When the AlB2-type ThNi$_2$ (10$\bar{1}$0)/tetragonal GeO$_2$ (100) contact is calculated with r²SCAN+rVV10 with HSE06 band edges (remark: this method failed a lab check: a barrier's change between two metals on one substrate), the barrier height Φ$_{Bn}$ is -0.09 eV and the barrier height Φ$_{Bp}$ is 3.84 eV.
When Na (110) deposited on LaAlO$_3$ (11$\bar{2}$0) (rhombohedral perovskite structure) is calculated with r²SCAN+rVV10 (remark: this method failed a lab check: a work of adhesion's change between two substrates), the interfacial work of separation is 0.58 J m-2, the interfacial work of adhesion (bounded above by 2γ of the metal) is 0.53 J m-2 and the wetting angle θ is 0 degrees.
We ran r²SCAN with HSE06 band edges on PbTl on amorphous Al2O3 (remark: a learned potential made the glass; doubtful) and found that its barrier height Φ$_{Bp}$ is 4.481 eV.
We ran a dielectric-dependent hybrid + SOC on the Sr$_{0.5}$Ca$_{0.5}$Sn$_{0.5}$Ge$_{0.5}$O$_3$/LaAlO$_3$ heterojunction, strained to LaAlO$_3$ (001) and found that its valence band step from the second layer to the first layer is -0.360 eV, its computed E$_g$(first layer) is 4.580 eV and its computed E$_g$(second layer) is 5.680 eV.
We ran r²SCAN with hybrid band edges on amorphous HfZnO3 on 4H-SiC (remark: a learned potential made the glass; this method failed a lab check: barrier for electrons) and found that its conduction band offset (CBO, barrier for electrons) is -0.106 eV.
We ran r²SCAN+rVV10 on the monoclinic MoO$_2$ (010)/SnSe (100) [Pnma] interface and found that its smallest cross-interface atomic separation is 2.66 Å and its interface dipole Δ is 1.48 eV.
When crystalline Re on amorphous Al2O3 with 7 O/nm² between them is calculated with r²SCAN with HSE06 band edges (remark: a learned potential made the glass; doubtful), the barrier height Φ$_{Bp}$ is 3.136 eV.
We ran dielectric-dependent PBE0 on a-Ga$_{0.9}$B$_{0.1}$O$_{1.5}$/4H-SiC (remark: a learned potential made the glass) and found that its computed E$_g$ of the dielectric is 5.128 eV.
When the ZrIr$_2$/GaAs (110) interface is calculated with r²SCAN with HSE06 band edges (remark: this method failed its lab check), the barrier height Φ$_{Bn}$ is 0.41 eV and the barrier height Φ$_{Bp}$ is 0.82 eV.
We ran a dielectric-dependent hybrid + SOC on the β-Al$_{0.25}$Ga$_{1.75}$O$_3$/β-Al$_{0.75}$Ga$_{1.25}$O$_3$ heterojunction, strained to β-Al$_{0.25}$Ga$_{1.75}$O$_3$ (001) (remark: this method failed a lab check: barrier for holes) and found that its valence band step from the second layer to the first layer is 0.061 eV.
We ran r²SCAN+rVV10 on the P-Ti$_3$AlC (100)/cubic CoCr$_2$O$_4$ (100) interface (remark: this method failed a lab check: work of separation) and found that its interfacial work of separation is 3.81 J m-2.
When the InP/ZnSe$_{0.4375}$Te$_{0.5625}$ heterojunction, strained to InP (110) is calculated with HSE06 + SOC, the valence band step from the second layer to the first layer is -0.109 eV, the computed E$_g$(first layer) is 1.384 eV and the computed E$_g$(second layer) is 1.887 eV.
When the cubic TiW (110) [bcc (110)]/monoclinic Bi$_2$In$_4$S$_9$ (001) interface is calculated with r²SCAN+rVV10, the smallest cross-interface atomic separation is 2.31 Å and the interface dipole Δ is 0.60 eV.
We ran r²SCAN+rVV10 on the orthorhombic Pd$_3$Te$_2$ (110)/orthorhombic YSi (010) interface and found that its interfacial work of separation is 2.41 J m-2, its smallest cross-interface atomic separation is 2.29 Å and its contact potential difference Φ(film) − Φ(substrate) is 2.47 eV.
We ran HSE06 on Si→Se substitution at the Er$_3$Si$_5$(0001)/Si(111) junction interface (1.3·10¹⁴ at./cm²) (remark: this method puts another site lower; a lone dopant may differ; an idealized interface; the same calculation in r2SCAN failed its lab check) and found that its electron barrier height is 0.16 eV and its valence-band Schottky barrier is 0.99 eV.
We ran r²SCAN+rVV10 with HSE06 band edges on the orthorhombic AlInN$_2$ (110) [wurtzite (10-10)]/monoclinic HfO$_2$ (10$\bar{1}$) interface and found that its valence band step from the substrate to the film is 1.02 eV and its conduction band step from the substrate to the film is -2.13 eV.